DFT results

Formula  Space group  System  Method  Remark  Result  expt.
FeCoPt  Pnma  -  PET-OMat-S (machine-learned potential)  -  compression modulus 205 GPa  -
cubic PbS  Pm3̄m  -  hybrid DFT (HSE06)  -  theoretical bandgap energy 0.00 eV  PbS (Fm-3m): band gap = 0.41 eV (bulk)
trigonal Hf₂SnS₄Se₂  P3m1  (0001) biaxial strain, ε = +1.5%  r2SCANh  -  theoretical lowest direct bandgap 2.262 eV; median of the optical transition energies 5.784 eV  -
monoclinic AgH₄C₂N₃S₂  P2₁/c  -  HSE06+D3(BJ)  -  theoretical lowest direct bandgap 3.723 eV  -
monoclinic RuAsS  P2₁  -  TM  doubtful: it includes the strain energy of another functional's geometry  ΔH_f -0.55 eV per atom  -
monoclinic V₂Se₅  P2₁/m  -  BEEF-vdW  doubtful: it includes the strain energy of another functional's geometry  ΔH_f -0.35 eV per atom  -
SrCu2O2  I41/amd  +1% biaxial strain in the (001) plane  DFT (r2SCAN)  -  cell volume per atom 14.8 Å³/atom  -
trigonal ordered Hf₀.₅Zr₀.₅Fe₂  P3̄m1  -  hybrid DFT (HSE06)  -  magnetic moment 1.34 μB/atom  -
tetragonal CaCoPdGe₂  I4̄m2  -  hybrid DFT (HSE06)  -  cell volume per atom 18.3 Å³/atom  -
Li2TeF6  P-31m  P-31m order with 67% unlike pairs  DFT (PBEsol)  -  theoretical bandgap energy 4.11 eV  -
BaHfSb2O8  C2/m  -  hybrid DFT (HSE06)  -  ρ 5.427 g/cm³; mean nearest-neighbour distance 1.951 Å; cell length a 8.877 Å; unit-cell parameter b 5.925 Å; lattice constant c 8.002 Å; β (conventional cell) 92.11 deg  -
trigonal CsRbPdSi₂  P3m1  -  vdW-DF-C09  -  cell volume per atom 40.7 Å³/atom  -